First-principles data

We ran PBEsol on monoclinic BaFeLaO6Sn (Pc) (spins ferromagnetic) and found that its maximum local spin moment is 3.862 Bohr magnetons.
When orthorhombic In3Pt4Sn (Fmmm) (on the lattice of Pt4In3Ga) is calculated with HSE06, the DOS within ~0.2 eV of E_F is 0.242 states/eV per atom.
We ran PBEsol on Ag4Sn (C2/m) (+3.6% biaxial strain in the (100) plane) and found that its DOS within ~0.2 eV of E_F is 0.262 states/eV per atom and its average in-plane normal stress (+ tensile, − compressive) is 1.685 GPa.
When hexagonal CoNi6Pt (P-6m2) is calculated with r²SCAN, the lattice parameter a is 5.035 Å, the c is 4.108 Å, the density is 11.16 g/cm³ and the mean nearest-neighbor separation is 2.488 Å.
When trigonal LaMnO6Sb (P312) (+2% biaxial strain in the (0001) plane) is calculated with PBEsol, the maximum local spin moment is 2.712 Bohr magnetons, the magnetocrystalline anisotropy per atom (positive favours an easy axis over an easy plane) is 0.006 meV/atom, the uniaxial magnetocrystalline anisotropy constant K_u (positive for easy axis) is 0.072 MJ/m³, the orbital moment of the most magnetic element is -0.024 Bohr magnetons, the E_strain is 8.589 meV/atom and the average in-plane normal stress (+ tensile, − compressive) is 5.403 GPa.
When orthorhombic CdHg3Te4 (Pmn2_1) (-2.25% biaxial strain in the (001) plane) is calculated with Stillinger-Weber (force field), the atomic volume is 33 Å^3/atom.
When Ni2AuCuSn4 (P-31m) is calculated with HSE12s (remark: doubtful: it includes the strain energy of another functional's geometry), the E − E(P-3m1 ordering) is 9.116 meV/atom.
When Mn3FeNi4 (P4/mmm) is calculated with PBEsol, the density is 8.161 g/cm³, the mean nearest-neighbor separation is 2.482 Å, the lattice parameter a is 2.693 Å, the c is 12.78 Å and the average distance from the Ni site to the atoms in its nearest-neighbour shell is 2.586 Å.
When tetragonal Ge2LaMnPd (I-4m2) (spins parallel) is calculated with PBEsol, the lattice parameter a is 4.238 Å, the c is 10.40 Å, the density is 7.919 g/cm³ and the mean nearest-neighbor separation is 2.654 Å.
We ran PBEsol on HfZrB (P2/m) (-1.6% biaxial strain in the (001) plane) and found that its DOS within ~0.4 eV of E_F is 0.628 states/eV per atom, its E_strain is 8.641 meV/atom and its average in-plane normal stress (+ tensile, − compressive) is -5.264 GPa.
When rhombohedral Hf3Se8Ta (R-3m) is calculated with HSE06+D3(BJ) (remark: doubtful: it includes the strain energy of another functional's geometry), the E_form is -1.3 eV/atom.
When In3AlP4 (R-3m) (+3% uniaxial strain along [0001]) is calculated with PET-OMat-S (machine-learned potential), the E_strain is 5.096 meV/atom and the axial stress under uniaxial loading (tensile positive) is 2.769 GPa.